Formula  Symmetry  Case  Theory  Remark  Result
V_O defect in the interface region of GeO2 on Ge(001)  -  1.9 Å into the amorphous GeO2 from interface 1, total charge +1, reaction: Ge-H-Ge → Ge-Ge + H on a nearby anion  HSE06 + transition-state theory with a kT/h prefactor  one path at one site in one model; not checked against measurements  log10 of the zero-point-corrected forward rate per second (at 125 °C) -6.3; log10 of the zero-point-corrected forward rate per second (at 400 °C) 1.8
cubic boron nitride  No. 216  B knock-on, 4-fold coordinated by N, 184 atoms in the cell, 0 K, knock-on direction ≈3° from [110] and 38° from an outward bond vector, B atom 2.5 Å ahead and 0.1 Å off that line  r2SCAN molecular dynamics  -  greatest kinetic energy of any other atom (after a recoil of 11.9 eV) 1.6 eV; greatest kinetic energy of any other atom (after a recoil of 14.3 eV) 1.8 eV; greatest kinetic energy of any other atom (after a recoil of 17.2 eV) 1.8 eV; greatest kinetic energy of any other atom (after a recoil of 20.6 eV) 3.6 eV; greatest kinetic energy of any other atom (after a recoil of 24.8 eV) 2.6 eV; greatest kinetic energy of any other atom (after a recoil of 27.1 eV) 2.9 eV
otherwise hydrogen-terminated Ge(001) 2x1 surface  -  reaction SiH2Cl2(g) → SiH2Cl* + Cl* (dissociative adsorption; SiH2Cl goes to the Ge atom and Cl to the Sn atom) at neighbouring atoms of two dimers in one row (bare Ge and bare Sn), surface supercell of 2.56 nm²  HSE06-D3(BJ)//r2SCAN+rVV10 with a ωB97M-V cluster correction  r2SCAN+rVV10 missed its lab check on barriers  activation barrier (from the adsorbed state) 0.63 eV; transition-state energy (relative to the separated reactants) -0.05 eV; reverse barrier 1.79 eV; overall barrier (largest rise from any state to a later one) 0.63 eV
β-Si3N4(0001) with 6.0 surface NH2 and 6.0 surface NH species per square nanometre  -  reaction N-Si(SiCl3)Cl2* + N2H4 → N-Si(SiCl3)Cl(NHNH2)* + HCl (co-reactant's ligand exchange; following N-H* + Si2Cl6 → N-Si(SiCl3)Cl2* + HCl; the grafted Si is bonded to one NH of the surface; SiCl3 = trichlorosilyl), surface supercell of 1.50 nm²  transition-state theory on rev-vdW-DF2//r2SCAN+rVV10  r2SCAN+rVV10 missed its lab check on barriers; a higher saddle may lie on the way; the products lie above the transition state  log10 of the rate constant of crossing the barrier in s⁻¹ (from the adsorbed state, 300 °C) 6.6; log10 of the rate constant of crossing the barrier in s⁻¹ (from the adsorbed state, 400 °C) 7.7
θ-aluminium oxide  No. 12  aluminum-site silicon paired with oxygen-site nitrogen, charge +1, spin 1/2, on the Al site with 4 O at a mean 1.77 Å and the O site with 3 Al at a mean 1.79 Å, about C1 symmetry, nucleus: O with 3 Al at 1.76 to 1.88 Å, 2.73 Å from the atom with the most spin  DD-PBE0 on HSE06 geometries  -  isotropic ¹⁷O hyperfine coupling a -2.00 MHz; axial ¹⁷O hyperfine coupling b (A∥ = a + 2b) -2.59 MHz; quadrupole coupling eQVzz/h of ¹⁷O 2.96 MHz; net spin on the atom (in its Voronoi cell) 0.012 electrons
CH3OH* → CH2OH* + H* on Mo(110) precovered with 8.0 O/nm²  -  A = 1.12 nm²  RPBE//rev-vdW-DF2  -  activation barrier from the adsorbed reactant 1.43 eV; reverse activation barrier from the separately adsorbed products 1.07 eV; energy of the transition state less that on the clean surface, both relative to the gas 0.60 eV
monoclinic HfO2  P21/c  Lu on Hf's site next to S on O's site, charge +3, on the O site with 3 Hf at 2.04 to 2.14 Å, atom: O with 1 S at 1.58 Å, 1 Hf at 2.21 Å and 1 Lu at 2.33 Å, 1.6 Å from the defect  r2SCAN ΔSCF  such values missed their lab check  core-level O 1s binding-energy shift (relative to the same site in the perfect crystal) 3.21 eV; core-level O 1s binding-energy shift (relative to the mean over O's sites in the perfect crystal) 2.96 eV; initial-state part of the O 1s shift (relative to the same site in the perfect crystal) 3.05 eV; final-state (screening) part of the O 1s shift (relative to the same site in the perfect crystal) 0.16 eV
cubic ruthenium monoaluminide  No. 221  random substitution of aluminum by zirconium, 11.8 defects per 100 lattice sites, i.e. 24% of the Al sublattice  PBEsol  -  density of states at the Fermi level 0.78 states/(eV atom)